Calculated properties

monoclinic C14H2F10N2O2 in P2_1/c by r2SCAN+rVV10 => principal EFG component Vzz at the H site 3.01 ×10²¹ V/m², asymmetry parameter η of the H EFG tensor 0.19, unsigned quadrupole coupling constant (QCC) of H 0.208 MHz, highest H NQR frequency 0.166 MHz, principal EFG component Vzz at the O site -15.1 ×10²¹ V/m², asymmetry parameter η of the O EFG tensor 0.21
triclinic NH4CoBr3 in P-1 by r2SCAN+U+rVV10 => principal EFG component Vzz at the N site 0.22 ×10²¹ V/m², asymmetry parameter η of the N EFG tensor 0.65, unsigned quadrupole coupling constant (QCC) of N 0.109 MHz, highest N NQR frequency 0.099 MHz
CsLuAgTe3 in Cmcm by r2SCAN+rVV10 => principal EFG component Vzz at the Lu site 9.13 ×10²¹ V/m², asymmetry parameter η of the Lu EFG tensor 0.93, unsigned quadrupole coupling constant (QCC) of Lu 770 MHz, highest Lu NQR frequency 150 MHz
triclinic C12H28O4P2S4 in P-1 by r2SCAN+rVV10 => principal EFG component Vzz at the P site -4.22 ×10²¹ V/m², asymmetry parameter η of the P EFG tensor 0.49
C8H14N4S in P-1 by r2SCAN+rVV10 => principal EFG component Vzz at the S site 22.6 ×10²¹ V/m², asymmetry parameter η of the S EFG tensor 0.35, unsigned quadrupole coupling constant (QCC) of S 38.0 MHz, highest S NQR frequency 19.4 MHz
orthorhombic InCu2La in Pmma by r2SCAN => principal EFG component Vzz at the La site -1.90 ×10²¹ V/m², asymmetry parameter η of the La EFG tensor 0.61, unsigned quadrupole coupling constant (QCC) of La 9.44 MHz, highest La NQR frequency 1.94 MHz, principal EFG component Vzz at the In site -5.01 ×10²¹ V/m², asymmetry parameter η of the In EFG tensor 0.30
orthorhombic CdTbCsTe3 in Cmcm by r2SCAN+rVV10 => principal EFG component Vzz at the Cs site 3.04 ×10²¹ V/m², asymmetry parameter η of the Cs EFG tensor 0.25, unsigned quadrupole coupling constant (QCC) of Cs 0.252 MHz, highest Cs NQR frequency 0.054 MHz, principal EFG component Vzz at the Cd site -5.06 ×10²¹ V/m², asymmetry parameter η of the Cd EFG tensor 0.41
monoclinic C18H8N4O2 in C2/m by r2SCAN+rVV10 => principal EFG component Vzz at the O site -17.8 ×10²¹ V/m², asymmetry parameter η of the O EFG tensor 0.19, unsigned quadrupole coupling constant (QCC) of O 11.0 MHz, highest O NQR frequency 3.29 MHz, principal EFG component Vzz at the N site -10.4 ×10²¹ V/m², asymmetry parameter η of the N EFG tensor 0.47
monoclinic BaUO6PF in P2_1/c by r2SCAN => principal EFG component Vzz at the Ba site 10.0 ×10²¹ V/m², asymmetry parameter η of the Ba EFG tensor 0.68, unsigned quadrupole coupling constant (QCC) of Ba 57.1 MHz, highest Ba NQR frequency 30.7 MHz, principal EFG component Vzz at the U site 96.8 ×10²¹ V/m², asymmetry parameter η of the U EFG tensor 0.32
monoclinic Pa2MnMgO8 in C2 by r2SCAN => principal EFG component Vzz at the Mg site -1.22 ×10²¹ V/m², asymmetry parameter η of the Mg EFG tensor 0.16, unsigned quadrupole coupling constant (QCC) of Mg 5.88 MHz, highest Mg NQR frequency 1.76 MHz, principal EFG component Vzz at the Mn site -1.11 ×10²¹ V/m², asymmetry parameter η of the Mn EFG tensor 0.97
tetragonal BaK2Sb2O7 in I4/mmm by r2SCAN => principal EFG component Vzz at the K site 0.65 ×10²¹ V/m², asymmetry parameter η of the K EFG tensor 0.00, unsigned quadrupole coupling constant (QCC) of K 0.951 MHz, highest K NQR frequency 0.475 MHz, principal EFG component Vzz at the Ba site -1.72 ×10²¹ V/m², asymmetry parameter η of the Ba EFG tensor 0.00
orthorhombic SnPbSr2Li4 in Pmm2 by r2SCAN => principal EFG component Vzz at the Pb site 18.9 ×10²¹ V/m², asymmetry parameter η of the Pb EFG tensor 0.04, principal EFG component Vzz at the Sn site 7.61 ×10²¹ V/m², asymmetry parameter η of the Sn EFG tensor 0.04